Simulation summary

## Ru2PS3 [P21]
PBEsol results
incompressibility: 189 GPa